Simulation summary

Na5Nd4Ge4O16F [I-4]
functional: r²SCAN
hole effective mass along [001]: 4.6 m0

K2YAcSe4 [P2/m]
functional: r2SCAN+rVV10 shifted to the HSE06 gap
RI (λ = 589 nm, ⊥ ab plane): 2.25
refractive index for 589 nm light polarised parallel to the b-axis: 2.39
index of refraction along a at a wavelength of 589 nm: 2.41